A surface Zn atom (bonded to 4 O, and to O of the adsorbate; 1.2 Å below the adsorbate-free surface's top heavy atom; one of 2 alike) beside intact adsorbed hexafluoroacetylacetone (enol) on ZnO(0001) (wurtzite, hydroxylated, 5.6 bridging OH/nm²) (coverage = 0.92/nm2) was studied in r2SCAN ΔSCF on r2SCAN+rVV10 geometries (remark: its lab check passed, but had no case like this; the slab has an unscreened polarization field; the slab's own field lowers the top's lines by roughly 0.2 eV against the substrate's; its calibration, in a metal, may not carry over; a bond of the surface opens), where its binding energy E_b of the zinc 2p3/2 level with respect to the vacuum level of the surface without adsorbates (calibrated to one measured line) equals 1024.27 eV.